Simulation summary

compound  space group  case  method  remark  result
hexagonal ordered W0.5Mo0.5S2  P-6m2  uniaxial strain ε = -2% along [11-20]  PET-OMAD-S+D3(BJ) (machine-learned potential)  -  energy relative to the unstrained cell 4.878 meV/atom; uniaxial stress, positive in tension -4.885 GPa
HfPtS4  P2/m  -1% biaxial strain in the (100) plane  PBE+D3(BJ)  -  energy relative to the unstrained cell 2.006 meV/atom; mean in-plane stress, positive in tension -1.511 GPa
tetragonal TiWRuAl2  I4mm  uniaxial strain ε = +1% along [100]  DFT-PBEsol  doubtful  energy relative to the unstrained cell 0.332 meV/atom
Si3Ge2Sn  P3m1  -1.2% biaxial strain in the (10-10) plane  GFN1-xTB (tight binding)  -  energy relative to the unstrained cell 2.861 meV/atom; mean in-plane stress, positive in tension -1.583 GPa
orthorhombic SnSi2CGe2  Imm2  +2.4% isotropic strain within the (010) plane  PET-OMAD-S (machine-learned potential)  -  energy relative to the unstrained cell 12.20 meV/atom; mean in-plane stress, positive in tension 4.242 GPa
cubic LaAlO3  -  uniaxial strain ε = -3% along [001]  PET-OMat-S (machine-learned potential)  -  energy relative to the unstrained cell 8.689 meV/atom; uniaxial stress, positive in tension -8.548 GPa
monoclinic NaLi2Bi3S6  C2/m  +1.5% isotropic strain within the (010) plane  MACE-MPA-0 (machine-learned potential)  -  energy relative to the unstrained cell 2.472 meV/atom; mean in-plane stress, positive in tension 1.135 GPa
monoclinic Pb6S3SeTe2  P2/m  +3% isotropic strain within the (001) plane  PET-OMat-S (machine-learned potential)  -  energy relative to the unstrained cell 9.497 meV/atom; mean in-plane stress, positive in tension 1.653 GPa
tetragonal ordered Al0.5Ga0.5N  P4/mmm  uniaxial strain ε = +0.5% along [110]  PBE+D3(BJ)  -  energy relative to the unstrained cell 0.201 meV/atom; uniaxial stress, positive in tension 1.450 GPa
rhombohedral RbSbF6  R-3  ε_biax = +2.4% in the (10-10) plane, all other strains zero  DFT-PBEsol  -  energy relative to the unstrained cell 0.158 meV/atom; mean in-plane stress, positive in tension 0.655 GPa
rhombohedral CoNi3Si4  R3  ε_biax = +3% in the (0001) plane, all other strains zero  PET-OMAD-S (machine-learned potential)  -  energy relative to the unstrained cell 24.57 meV/atom; mean in-plane stress, positive in tension 11.12 GPa
rhombohedral ordered CdS0.5Se0.5  R3m  +3% isotropic strain within the (0001) plane  Stillinger-Weber (force field)  -  energy relative to the unstrained cell 17.56 meV/atom; mean in-plane stress, positive in tension 3.437 GPa
hexagonal TaMo2B6  P6/mmm  shear strain of +4.5% between the [11-20] and [1-100] directions  PET-OMAD-S (machine-learned potential)  -  energy relative to the unstrained cell 12.14 meV/atom; shear stress 9.899 GPa
C2Si3  Cm  -2.4% uniaxial strain along [100]  Tersoff (force field)  -  energy relative to the unstrained cell 10.44 meV/atom; uniaxial stress, positive in tension -11.60 GPa
zinc-blende CdTe  F-43m  +0.5% uniaxial strain along [111]  bond-order (force field)  -  energy relative to the unstrained cell 0.134 meV/atom; uniaxial stress, positive in tension 0.252 GPa
tetragonal SrNb2O6  P4/mmm  ε_biax = +2.25% in the (001) plane, all other strains zero  PET-OMat-S (machine-learned potential)  -  energy relative to the unstrained cell 18.27 meV/atom; mean in-plane stress, positive in tension 8.578 GPa
stannite Cu2MnSnS4  I-42m  +1.5% biaxial strain in the (100) plane  PET-OMat-S (machine-learned potential)  -  energy relative to the unstrained cell 1.780 meV/atom; mean in-plane stress, positive in tension 0.922 GPa
W2SeTe3  -  sheet, +3% uniaxial strain in its plane, at right angles to a shortest lattice vector, other dimensions held  PET-OMat-S (machine-learned potential)  -  energy relative to the unstrained cell 8.095 meV/atom; uniaxial stress, positive in tension 2.397 N/m
CdZnSSe  Pmm2  +2% biaxial strain in the (010) plane  Stillinger-Weber (force field)  -  energy relative to the unstrained cell 7.943 meV/atom; mean in-plane stress, positive in tension 2.645 GPa
Ga3Al2Sb5  R3m  +1.5% uniaxial strain along [1-100]  DFT-PBEsol  -  energy relative to the unstrained cell 1.498 meV/atom; uniaxial stress, positive in tension 1.172 GPa
orthorhombic HfGe3O8  Cmmm  -1.2% isotropic strain within the (001) plane  PET-MAD-S 1.6 (machine-learned potential)  -  energy relative to the unstrained cell 3.618 meV/atom; mean in-plane stress, positive in tension -4.871 GPa
InGa5Al2N8  I-4m2  +0.5% biaxial strain in the (001) plane  MACE-MPA-0+D3(BJ) (machine-learned potential)  -  energy relative to the unstrained cell 0.343 meV/atom; mean in-plane stress, positive in tension 0.989 GPa
monoclinic Pt2Ni2GeSi3  Pm  ε_biax = +2% in the (100) plane, all other strains zero  MACE-MPA-0 (machine-learned potential)  -  energy relative to the unstrained cell 10.46 meV/atom; mean in-plane stress, positive in tension 5.562 GPa
α-cristobalite SiO2  -  uniaxial strain ε = +2% along [001]  DFT (LDA)  -  energy relative to the unstrained cell 0.685 meV/atom; uniaxial stress, positive in tension 0.881 GPa
tetragonal Mg2SO  P4/mmm  ε_biax = +1% in the (001) plane, all other strains zero  PET-MAD-S 1.6+D3(BJ) (machine-learned potential)  -  energy relative to the unstrained cell 2.097 meV/atom; mean in-plane stress, positive in tension 2.423 GPa
rhombohedral ordered KCl0.5Br0.5  R-3m  ε_biax = +2.25% in the (0001) plane, all other strains zero  DFT-PBE  -  energy relative to the unstrained cell 3.489 meV/atom; mean in-plane stress, positive in tension 0.674 GPa
cubic MgZnGa4O8  F-43m  +1.2% isotropic strain within the (110) plane  SevenNet-l3i5 (machine-learned potential)  -  energy relative to the unstrained cell 2.897 meV/atom; mean in-plane stress, positive in tension 3.557 GPa
hexagonal LaPd2Ga3  P6/mmm  +1.2% isotropic strain within the (10-10) plane  CHGNet 0.3.0 (machine-learned potential)  -  energy relative to the unstrained cell 0.580 meV/atom; mean in-plane stress, positive in tension 0.454 GPa
tetragonal Sc2InN3  I4/mmm  uniaxial strain ε = +1.5% along [110]  DFT-PBEsol  -  energy relative to the unstrained cell 2.205 meV/atom; uniaxial stress, positive in tension 4.231 GPa
LiRuN  P63mc  +1.6% biaxial strain in the (0001) plane  TPSS  -  energy relative to the unstrained cell 8.266 meV/atom; mean in-plane stress, positive in tension 6.436 GPa
Ti4N4SO  Cm  +1.5% shear strain between [100] and [010]  DFT-PBE  -  energy relative to the unstrained cell 0.247 meV/atom; shear stress 0.309 GPa
monoclinic ordered W0.25Mo0.75S2  Cm  uniaxial strain ε = +2% along [010]  PBE+D3(BJ)  -  energy relative to the unstrained cell 4.354 meV/atom; uniaxial stress, positive in tension 4.089 GPa